At the HSE06 level, monoclinic Sr2Pd3AuSnGe3 (Cm) shows a DOS within ~0.4 eV of EF of 0.386 states/eV per atom.
At the r2SCAN level, tetragonal CoPdNi5 (I4mm) shows a DOS within ~0.4 eV of EF of 1.127 states/eV per atom, a spin polarisation near the Fermi level of -72.79 % and a maximum local spin moment of 1.981 μ_B.
At the r2SCAN level, a neutral Mg vacancy in SrMg2Ag9 (R-3m) (48-atom cell) shows a DOS within ~0.4 eV of EF of 0.320 states/eV per atom.
According to PBEsol, Ca2IrAgC (P4/mmm) has a DOS within ~0.4 eV of EF of 0.370 states/eV per atom.
According to r2SCAN+SOC, rhombohedral B6C (R-3m) has a DOS within ~0.4 eV of EF of 0.148 states/eV per atom.
At the HSE06 level, a neutral C-on-Si antisite (site 1 of 7) in Ge3Si7C2 (P3m1) (48-atom cell) shows a DOS within ~0.4 eV of EF of 0.052 states/eV per atom.
At the optB88-vdW level, neutral Y on the Ir site in tetragonal Y2IrIn (P4/mmm) (32-atom supercell) shows a DOS within ~0.4 eV of EF of 0.666 states/eV per atom.
At the PBEsol level, Ir on the In site in phi-AgIn2 (I4/mcm) (1 out of 16) shows a DOS within ~0.4 eV of EF of 0.386 states/eV per atom.
According to PBEsol, trigonal Sc3Cu4Sn2 (P31m) has a DOS within ~0.4 eV of EF of 0.584 states/eV per atom.
At the HSE06 level, Mn on the Ti site (6-fold site) in cubic Ti2Ni (Fd-3m) (1 out of 16) (remark: doubtful: the cell isn't fully relaxed) shows a DOS within ~0.4 eV of EF of 0.631 states/eV per atom, a spin polarisation near the Fermi level of 8.24 %, a net spin magnetization integrated over the cell of 3.096 μ_B and a maximum local spin moment of 3.958 μ_B.
According to HSE06, a neutral In vacancy in MgInAl (I4mm) (27-atom cell) has a DOS within ~0.4 eV of EF of 0.389 states/eV per atom.
At the PBEsol level, neutral Ga on the Ti site in tetragonal Ti2Ga5 (P4/mbm) (42-atom supercell) shows a DOS within ~0.4 eV of EF of 0.516 states/eV per atom.
At the r2SCAN level, rhombohedral Ag2Cu7 (R-3) shows a DOS within ~0.4 eV of EF of 0.284 states/eV per atom.
According to PBEsol, a neutral C interstitial defect in tetragonal TaMo7 (P4/mmm) (32-atom supercell) has a DOS within ~0.4 eV of EF of 0.597 states/eV per atom.
According to HSE06, As on the N site in hexagonal Ti3GeN2 (P63/mmc) (1 out of 16) has a DOS within ~0.4 eV of EF of 0.349 states/eV per atom.
At the SOGGA11 level, a neutral missing Co atom (site 2 of 2) in orthorhombic Co2Pt (Pnma) (24-atom supercell) shows a DOS within ~0.4 eV of EF of 1.261 states/eV per atom, a spin polarisation near the Fermi level of -55.29 %, a net spin magnetization integrated over the cell of 29.78 μ_B and a maximum local spin moment of 1.890 μ_B.
At the rVV10 level, monoclinic ZrSeTe (Cm) shows a DOS within ~0.4 eV of EF of 0.275 states/eV per atom.
According to r2SCAN+rVV10, Ag on the Ge site in Heusler MnCo2Ge (1 out of 8) has a DOS within ~0.4 eV of EF of 0.492 states/eV per atom, a spin polarisation near the Fermi level of 21.62 %, a net spin magnetization integrated over the cell of 40.71 μ_B and a maximum local spin moment of 3.294 μ_B.
At the rev-vdW-DF2 level, Ga substituting for Sn in YRh5SnP2 (P4/mmm) (1 in 4) shows a DOS within ~0.4 eV of EF of 0.454 states/eV per atom.
At the r2SCAN level, Sb4SeTe5 (Imm2) shows a DOS within ~0.4 eV of EF of 0.578 states/eV per atom.
According to r2SCAN, Fe substituting for Nb in Nb3In (Pm-3n) (1 in 24) has a DOS within ~0.4 eV of EF of 1.095 states/eV per atom, a spin polarisation near the Fermi level of -4.92 % and a maximum local spin moment of 2.934 μ_B.
According to PBEsol, Hg on the Ga site in trigonal YCoGa (P31m) (1 out of 9) (remark: doubtful: the cells may differ in a second way, such as a distortion that only some of them made, so their differences needn't come from the stated change) has a DOS within ~0.4 eV of EF of 0.851 states/eV per atom.
According to PBEsol, monoclinic Ag2AlGaTe4 (Pc) has a DOS within ~0.4 eV of EF of 0.135 states/eV per atom and an AgAlTe2–AgGaTe2 mixing energy (Pmn21 endmembers as reference) of 0.072 meV per atom.
According to r2SCAN, monoclinic AgCu7 (P2/m) has a DOS within ~0.4 eV of EF of 0.280 states/eV per atom.